First-principles data

DFT-r2SCAN predicts that Nb_Ti (next to 8 Rh and 4 Ti) in Ti₃Rh₂Au (P4/mmm) (site fraction 1/12) has an a of 2.925 Å, a c-axis length of 10.93 Å, an average nearest-neighbor distance at the 12-coordinate dopant site of 2.774 Å and a relative change in volume per atom of 0.422 %.

DFT-r2SCAN gives neutral Cuᵢ in BeCdZn₂S₄ (R3m) (periodic cell with 32 atoms) a theoretical largest spacing between adjacent energy levels near the Fermi level of 1.593 eV and a theoretical energy gap between occupied and unoccupied states of 0.000 eV.

rSCAN predicts that a neutral Se vacancy in Pb7S5Se2 (R-3m) (42-atom cell) has a theoretical largest spacing between adjacent energy levels near the Fermi level of 0.499 eV and a theoretical energy gap between occupied and unoccupied states of 0.499 eV.

r²SCAN+rVV10 predicts that Zr substituting for Hf (13-fold site) in Hf3Cu (P4/mmm) (1 in 24) has a DOS within ~0.4 eV of E_F of 0.863 states/eV per atom.

Experiment gives undoped ZnO (wurtzite, P63mc) a band gap of 3.37 eV. DFT-HSE06 predicts that Cd_Zn in rock-salt ZnO (site fraction 1/16) has a theoretical largest spacing between adjacent energy levels near the Fermi level of 2.332 eV and a theoretical energy gap between occupied and unoccupied states of 2.332 eV.

DFT-r2SCAN gives a slab model of the (100) surface of Mn₂Pt₅Zn (approx. thickness: 8 Å, orientation: {110} (parent cubic basis)) a DOS within ~0.2 eV of E_F of 0.582 states/eV per atom, a spin polarization near the Fermi level of -10.57 % and a largest atomic spin magnetic moment of 4.337 Bohr magnetons.

DFT-r2SCAN gives LaCu₁₀In (Pmmm) an a of 4.093 Å, a b lattice parameter of 4.974 Å and a c-axis length of 8.636 Å.

DFT-HSE06 predicts that Ba_La in MgLaCu₂Al (I4̄m2) (site fraction 1/5) has a DOS within ~0.4 eV of E_F of 0.597 states/eV per atom.

DFT-r2SCAN predicts that neutral Al_Pd in Ta₂PdAl₃ (P6₃/mmc) (periodic cell with 36 atoms) has a largest displacement of a host atom of 0.076 Å.

DFT (LDA) gives Sn3ZnO4 (Amm2) a m_h* (harmonic average over directions) of 0.810 mₑ.

WC predicts that the Y₂RhSi₂ (010) surface (C2/m) (4.2 Å thick layer) has a DOS within ~0.2 eV of E_F of 0.693 states/eV per atom.

AM05 predicts that neutral Zn_Te (site 1 of 2) in ordered ZnS₀.₅Se₀.₂₅Te₀.₂₅ (P3m1) (48-atom supercell, referenced to the pure elements) (remark: doubtful: it includes the strain energy of another functional's geometry) has an E_form of 2.75 eV.

DFT-PBEsol gives neutral Fᵢ in ReAgF₆ (R3̄) (32-atom supercell, referenced to the pure elements) an E_form of -2.26 eV.

DFT-PBEsol predicts that Sr2ZrAlO6 (I4/mmm) has a DOS within ~0.4 eV of E_F of 0.483 states/eV per atom.

DFT (LDA) predicts that the Sc₂CoAl₃ (101̄0) surface (P6₃/mmc) (13.6 Å thick layer) has a work function of 3.65 eV.

EAM (force field) predicts that Ti2Cu3Al (P63/mmc) has an arithmetic mean of the Voigt and Reuss shear moduli of 32.32 GPa, a Young's modulus E in the Hill approximation of 88.01 GPa, an elastic constant C11 of 161.2 GPa, an elastic constant C12 of 80.02 GPa, an elastic constant C13 of 74.03 GPa and an elastic constant C33 of 175.9 GPa.

GW (G0W0@PBEsol) predicts that ScAlTaNbO8 (Cm) has a theoretical band-gap energy of 5.32 eV.

vdW-DF2 predicts that the RbPtO₆I (112̄0) surface (P312) (5.2 Å thick layer) (remark: doubtful: it includes the strain energy of another functional's geometry) has a surface energy γ of 0.36 J/m^2.

r²SCAN+rVV10 predicts that the (001) surface of Zr2TaGe6 (C222) (6.9 Å film) has a work function of 3.83 eV.

rev-vdW-DF2 gives a 2D sheet of SnZnS₂ (Cm) (number of layers: 3) (remark: doubtful) an electron affinity χ of 4.45 eV.

DFT (LDA) gives Pb substituting for Al (site 1 of 3) in Ag4Al3 (I4mm) (1 in 15) (remark: doubtful: it includes the strain energy of another functional's geometry) a substitution energy E_sub of 0.90 eV.

DFT-r2SCAN gives NaCuF₃ (Pnma) a formation energy per atom of -2.31 eV per atom.

r²SCAN+SOC predicts that In2CuAu3Sn3 (P3m1) (remark: doubtful: it includes the strain energy of another functional's geometry) has a formation energy per atom of -0.13 eV per atom.

sX-LDA gives the PbCd₂STe₂ (112̄0) surface (P3m1) (11.7 Å thick layer) an ionization potential (IP) of 5.44 eV.